Calculated properties

crystal	space group	system	theory	result
GeAs2Se4	R-3m	point defect Tl_Ge	the study of a defect (r2SCAN+rVV10, against HSE06's band edges)	defect formation energy (DFE) with E_F at the center of the band gap, under defect-favoring growth conditions 0.07 eV; mid-gap defect formation energy minimised over sites and allowed chemical potentials 0.07 eV
Ge	-	point defect As_Ge	the study of a defect (r2SCAN, against HSE06's band edges)	defect formation energy (DFE) with E_F at the center of the band gap, under defect-favoring growth conditions 0.60 eV
Hg2ZnSe3	Cc	interstitial F	the study of a defect (r2SCAN+rVV10, against HSE06's band edges)	defect formation energy (DFE) with E_F at the center of the band gap, under defect-favoring growth conditions 1.28 eV; interstitial formation energy at mid-gap (elemental reference) -1.82 eV
Zn2SiO4	Pbca	Rh on Si's site	the study of a defect (r2SCAN, against HSE06's band edges)	defect formation energy (DFE) with E_F at the center of the band gap, under defect-favoring growth conditions 3.22 eV
ordered MgGe0.5Si0.5N2	Pmn21	point defect S_i	the study of a defect (r2SCAN, against HSE06's band edges)	defect formation energy (DFE) with E_F at the center of the band gap, under defect-favoring growth conditions 5.77 eV; interstitial formation energy at mid-gap (elemental reference) 3.29 eV
cubic pyrochlore Sc2Ge2O7	-	point defect Ag_i	the study of a defect (r2SCAN, against HSE06's band edges)	defect formation energy (DFE) with E_F at the center of the band gap, under defect-favoring growth conditions 6.08 eV; interstitial formation energy at mid-gap (elemental reference) 6.08 eV
Sb3AsTe6	P21/m	point defect Cl_i	the study of a defect (r2SCAN+rVV10, against HSE06's band edges)	defect formation energy (DFE) with E_F at the center of the band gap, under defect-favoring growth conditions 0.73 eV; interstitial formation energy at mid-gap (elemental reference) -0.62 eV
ordered Mg0.75Hg0.25Te	P-43m	point defect Ge_Te	the study of a defect (r2SCAN+rVV10, against HSE06's band edges)	defect formation energy (DFE) with E_F at the center of the band gap, under defect-favoring growth conditions 3.06 eV
Al17O21N3	P1	point defect Be_Al	the study of a defect (r2SCAN, against HSE06's band edges)	defect formation energy (DFE) with E_F at the center of the band gap, under defect-favoring growth conditions 2.10 eV
CaO	-	point defect P_i	the study of a defect (r2SCAN, against HSE06's band edges)	defect formation energy (DFE) with E_F at the center of the band gap, under defect-favoring growth conditions 6.11 eV; interstitial formation energy at mid-gap (elemental reference) 5.78 eV
Ag3InGa2Se6	I-4	point defect Cl_i	the study of a defect (r2SCAN+rVV10, against HSE06's band edges)	defect formation energy (DFE) with E_F at the center of the band gap, under defect-favoring growth conditions 2.01 eV; interstitial formation energy at mid-gap (elemental reference) 0.64 eV
Sn3O4	P21/c	interstitial Mg	the study of a defect (r2SCAN+rVV10, against HSE06's band edges)	defect formation energy (DFE) with E_F at the center of the band gap, under defect-favoring growth conditions 1.93 eV; interstitial formation energy at mid-gap (elemental reference) -1.20 eV
Hg4BeSe5	I-4	point defect K_i	the study of a defect (r2SCAN+rVV10, against HSE06's band edges)	defect formation energy (DFE) with E_F at the center of the band gap, under defect-favoring growth conditions 0.67 eV; interstitial formation energy at mid-gap (elemental reference) -1.48 eV
Zr5Ti7O24	Pc	point defect Mg_i	the study of a defect (r2SCAN, against HSE06's band edges, with one trapped carrier's self-interaction removed)	defect formation energy (DFE) with E_F at the center of the band gap, under defect-favoring growth conditions -0.88 eV; interstitial formation energy at mid-gap (elemental reference) -3.16 eV
BiInTe	Pnma	point defect V_Te	the study of a defect (r2SCAN+rVV10, against HSE06's band edges)	defect formation energy (DFE) with E_F at the center of the band gap, under defect-favoring growth conditions 1.39 eV
ordered Hg0.25Cd0.75S	P-43m	point defect F_i	the study of a defect (r2SCAN+rVV10, against HSE06's band edges)	defect formation energy (DFE) with E_F at the center of the band gap, under defect-favoring growth conditions 1.04 eV; interstitial formation energy at mid-gap (elemental reference) -1.97 eV
ZrSe2	P-3m1	point defect Cd_i	the study of a defect (r2SCAN+rVV10, against HSE06's band edges)	defect formation energy (DFE) with E_F at the center of the band gap, under defect-favoring growth conditions -0.61 eV; interstitial formation energy at mid-gap (elemental reference) -0.66 eV
rhombohedral perovskite BiAlO3	-	point defect Ti_Al	the study of a defect (r2SCAN, against HSE06's band edges, with one trapped carrier's self-interaction removed)	defect formation energy (DFE) with E_F at the center of the band gap, under defect-favoring growth conditions 0.06 eV
Ag3Cu3P2S8	P1	substitutional vanadium on the silver site	the study of a defect (r2SCAN, against HSE06's band edges)	defect formation energy (DFE) with E_F at the center of the band gap, under defect-favoring growth conditions 2.44 eV
stannite Cu2ZnSiTe4	I-42m	point defect Co_i	the study of a defect (r2SCAN+rVV10, against HSE06's band edges)	defect formation energy (DFE) with E_F at the center of the band gap, under defect-favoring growth conditions 3.05 eV; interstitial formation energy at mid-gap (elemental reference) 1.84 eV
SnS2	Fd-3m	point defect In_Sn	the study of a defect (r2SCAN, against HSE06's band edges, with one trapped carrier's self-interaction removed)	defect formation energy (DFE) with E_F at the center of the band gap, under defect-favoring growth conditions 0.76 eV
ordered AgGaSe1.5S0.5	C2	point defect As_Se	the study of a defect (r2SCAN, against HSE06's band edges)	defect formation energy (DFE) with E_F at the center of the band gap, under defect-favoring growth conditions 0.88 eV
CaZnOS	P63mc	Cu on Zn's site	the study of a defect (r2SCAN, against HSE06's band edges)	defect formation energy (DFE) with E_F at the center of the band gap, under defect-favoring growth conditions 0.45 eV
In2Se5	C2/m	point defect Zn_In	the study of a defect (r2SCAN+rVV10, against HSE06's band edges, with one trapped carrier's self-interaction removed)	defect formation energy (DFE) with E_F at the center of the band gap, under defect-favoring growth conditions -0.12 eV